compound & space group & functional & average volume per atom [Å^3/atom] \\
\hline
Rb4SSe & R-3m & r²SCAN & 41.3 \\